orthorhombic HfZrTi2O8 (space group Pmm2) / GGA-PBEsol / unit-cell edge length a 3.874 Å / lattice parameter b 3.889 Å / length of lattice vector c 10.10 Å / ρ_calc 5.386 g/cm3 / ⟨d_NN⟩ 1.978 Å / shortest bond length from Zr to its first coordination sphere 2.020 Å
ZrHf3O8 (space group C222), +1% biaxial strain in the (010) plane / GGA-PBEsol / unit-cell edge length a 5.684 Å / lattice parameter b 10.38 Å / length of lattice vector c 5.685 Å / ρ_calc 7.471 g/cm3 / ⟨d_NN⟩ 2.063 Å / shortest bond length from O to its first coordination sphere 2.059 Å
tetragonal Mn3Ni9Ga4 (space group P4/mmm) / GGA-PBE / unit-cell edge length a 5.384 Å / length of lattice vector c 6.617 Å
WMoO6 (space group Pmm2), -2% biaxial strain in the (010) plane / GGA-PBEsol / unit-cell edge length a 3.694 Å / lattice parameter b 7.550 Å / length of lattice vector c 3.866 Å / ρ_calc 5.787 g/cm3 / ⟨d_NN⟩ 1.814 Å / shortest bond length from Mo to its first coordination sphere 1.722 Å